DFT results

a-InGaZnO (In:Ga:Zn = 3:1:2), H atom (neighbours Zn at 1.84 Å (which has 4 O), In at 2.31 Å (5 O); nearest O at 2.17 and 2.40 Å) with the most spin in its sphere at interstitial H (charge 0; as H on metal; nearest metals Zn at 1.8 Å, In at 2.3 Å, In at 2.8 Å, Zn at 3.0 Å and Ga at 3.1 Å)
functional: HSE06 on r²SCAN geometries
remark: a learned potential made the glass; the structure isn't a minimum in HSE06; this form is never the stable one in HSE06
isotropic ¹H hyperfine coupling: 1072 MHz
principal ¹H hyperfine value (smallest in size): 1068 MHz
principal ¹H hyperfine value (middle in size): 1072 MHz
principal ¹H hyperfine value (largest in size): 1077 MHz

a-InGaZnO (In:Ga:Zn = 1:3:2), H atom (neighbours Zn at 1.65 Å (which has 3 O), Zn at 1.82 Å (4 O), In at 2.43 Å (5 O); nearest O at 2.50 and 2.65 Å) at an O vacancy holding one H (charge 0; as H on metal; the missing O was bonded to 1 In, 1 Ga and 1 Zn; nearest metals Zn at 1.8 Å, Ga at 1.8 Å, In at 2.5 Å, Ga at 3.1 Å and Zn at 3.2 Å)
functional: LAK on r²SCAN geometries
remark: not checked against measurements; a learned potential made the glass; this form is never the stable one in HSE06
isotropic ¹H hyperfine coupling: 113 MHz
principal ¹H hyperfine value (smallest in size): 109 MHz
principal ¹H hyperfine value (middle in size): 110 MHz
principal ¹H hyperfine value (largest in size): 120 MHz